| formula | symmetry | system | functional | remark | result |
|---|---|---|---|---|---|
| TiN | Fm-3m, cubic | close-packed A-type ledge, whose riser is a square microfacet, on the (111) face (titanium termination), stepped (112) surface, 6.9 Å terraces separated by unreconstructed monolayer-high steps, edge termination favored by PBEsol at the middle of the chemical potential range, least coordinated site N with 3 neighbors, 1.3 N atoms per period above the bulk-plus-terrace count, evaluated for the N atom having 5 neighbors in a 2.53 Å radius | PBEsol | - | outward displacement from the bulk site (normal to the vicinal surface) 0.02 Å; mean change in its bond lengths from the bulk -2.1 % |
| Ir | Fm-3m, cubic | kink in a step parallel to the [1-10] direction on the (110) facet, 6-fold coordinated Ir site (neighbors within 3.25 Å) on vicinal (15 17 -3) with 10.2 Å wide terraces and a kink–kink distance of 8.1 Å, no reconstruction | PBEsol | - | outward displacement from the bulk site (normal to the vicinal surface) -0.19 Å; mean change in its bond lengths from the bulk -3.6 %; centre of its occupied d states (relative to the Fermi level) -2.79 eV |
| LiTaO₃(01-12) surface | R3c, rhombohedral | LiNbO3-type structure, 18.7 Å slab, relaxed in the 1×1 cell, cut between atomic planes 1.03 Å apart, with Li outermost on one side and O on the other, on the side cut with O outermost, for the Ta atom 0.73 Å below the outermost atom | r2SCAN | may depend on the slab's thickness | outward displacement from the bulk site 0.07 Å; lateral displacement from the bulk site 0.13 Å; Bader charge 2.90 e; shortest Ta-O distance 1.837 Å |
| TaN(111) surface | Fm-3m, cubic | N-terminated side of a relaxed Ta/N-terminated slab, 17.8 Å thick, 1×1 surface cell, interlayer spacing 1.27 Å at the cut, N atom 2.33 Å beneath the outermost atom | r2SCAN | in r2SCAN the structure is unstable, or nearly so, even before it's strained; may depend on the slab's thickness; the slab may have begun to change phase, so it may depend on the thickness; the clean faces are a reconstruction, which may need heat to form; the slab has begun to turn into another phase | outward displacement from the bulk site 0.25 Å; lateral displacement from the bulk site 1.78 Å; Bader charge -1.68 e; shortest N-Ta distance 2.241 Å |
| NiSi2 | - | open step along [11-2] on the (111) surface, fluorite structure, unreconstructed, terrace ending in a whole Si-Ni-Si layer, one layer high, from the vicinal (597) surface with terraces 13.3 Å wide, second lowest-energy edge termination in PBEsol at midway chemical potentials, whose least coordinated atom is Si with 5 neighbours, with 1 more Si atom per period than the crystal and its terraces would have, for the Si atom with 5 neighbours within 2.80 Å | PBEsol | - | outward displacement from the bulk site (normal to the vicinal surface) -0.24 Å; mean change in its bond lengths from the bulk -2.8 % |
| IrAl | Pm-3m | (111) surface, 15.5 Å slab, relaxed in the 1×1 cell, cut between atomic planes 0.86 Å apart, with Al outermost on one side and Ir on the other, on the side cut with Ir outermost, for the outermost Ir atom | r2SCAN | r2SCAN probably overstates the clean faces' magnetism | outward displacement from the bulk site -0.22 Å; lateral displacement from the bulk site 0.00 Å; Bader charge -1.63 e; shortest Ir-Al distance 2.385 Å |
| GaAs(111) surface | F-43m, cubic | Ga termination, outermost surface Ga site, 19.6 Å slab with As-terminated back face, cleaved at a 2.46 Å interplanar gap, geometry optimized with 1×1 periodicity | r2SCAN | may depend on the slab's thickness | outward displacement from the bulk site 0.00 Å; lateral displacement from the bulk site 0.00 Å; Bader charge 0.54 e; shortest Ga-As distance 2.436 Å; atomic magnetic moment 0.14 μB |
| NiAl | Pm-3m | kink in the step along [1-11] on the (110) surface, unreconstructed, from the vicinal (10 7 -2) surface with kinks 11.6 Å apart and terraces 8.5 Å wide, the sort of kink that has 0.5 more Al atoms than the crystal and its terraces would have, for the Ni atom with 13 neighbours within 2.98 Å | PBEsol | - | outward displacement from the bulk site (normal to the vicinal surface) -0.01 Å; mean change in its bond lengths from the bulk 0.1 %; centre of its occupied d states (relative to the Fermi level) -2.33 eV |
| BaTiO₃(100) surface | P4mm, tetragonal | tetragonal perovskite structure, 15.9 Å slab, relaxed in the 1×1 cell, cut between atomic planes 1.99 Å apart, with Ti and O outermost on one side and Ba and O on the other, on the side cut with Ti and O outermost, for the O atom 0.04 Å below the outermost atom | r2SCAN | in r2SCAN the structure is unstable, or nearly so, even before it's strained; may depend on the slab's thickness | outward displacement from the bulk site -0.02 Å; lateral displacement from the bulk site 0.07 Å; Bader charge -1.18 e; shortest O-Ti distance 1.773 Å |